Q: What does rev-vdW-DF2 give for Al(N(CH3)2)Cp adsorbed on Al-terminated Al3Ti(110)?
A: The maximum C-C bond length within the adsorbate is 1.45 angstrom and the intra-adsorbate Al–C bond length is 2.15 angstrom.

Task: estimate the rev-vdW-DF2 result for Ir(EtCp)(chd) adsorbed on Ir(111) precovered with 7.4 O per nm² (1.61 nm² cell, chd: 1,3-cyclohexadiene) (remark: includes a transfer of charge that depends on the cell, and is probably overstated; an adsorbed state may be short-lived).
Answer: maximum C-C bond length within the adsorbate 1.54 angstrom and longest Ir–C bond in the adsorbed species 2.26 angstrom

Q: What does rev-vdW-DF2 give for Ti(N(CH3)2)(NH2)Cp adsorbed on N/Ti-terminated TiN(100)?
A: The maximum C-C bond length within the adsorbate is 1.44 angstrom.

Q: What does rev-vdW-DF2 give for Ru(CH3C(CH2)CC(CH2)CH3) adsorbed on Ru(10-11)?
A: The maximum C-C bond length within the adsorbate is 1.52 angstrom.

Q: What does rev-vdW-DF2 give for cyclo-CH2CH2CH2CH2CH2CH2CH2CH2_ads at the Rh(111) surface?
A: The maximum C-C bond length within the adsorbate is 1.54 angstrom.

Q: What does rev-vdW-DF2 give for cyclo[CH(SiH)CHCHCHCH] adsorbed on Sc/Si-terminated ScSi(010) (axes c < a < b) (remark: the program warned about an electronic state)?
A: The maximum C-C bond length within the adsorbate is 1.49 angstrom.

Task: estimate the rev-vdW-DF2 result for cyclo-CH(CH2CH3)CH2CH2CH2CH2_ads at the Ni(111) surface.
Answer: maximum C-C bond length within the adsorbate 1.55 angstrom

Q: What does rev-vdW-DF2 give for a cyclo[CH2CH2CH2CH2CH2] adsorbate on PtSi(011) with Si termination (axes b < a < c)?
A: The maximum C-C bond length within the adsorbate is 1.56 angstrom.

Task: estimate the rev-vdW-DF2 result for Ir(CH2CCH2)(ads) on IrSi(011) (b < a < c setting) with outermost Si layer.
Answer: maximum C-C bond length within the adsorbate 1.52 angstrom

Q: What does rev-vdW-DF2 give for Rh(acac)3 adsorbed on Si-terminated MnP-type RhSi(011) (axes b < a < c) precovered with 2.5 N(CH3)2 per nm² (1.58 nm² cell, acac: acetylacetonate)?
A: The maximum C-C bond length within the adsorbate is 1.51 angstrom, the longest Rh–O bond in the adsorbed species is 2.01 angstrom and the intra-adsorbate C–O bond length is 1.28 angstrom.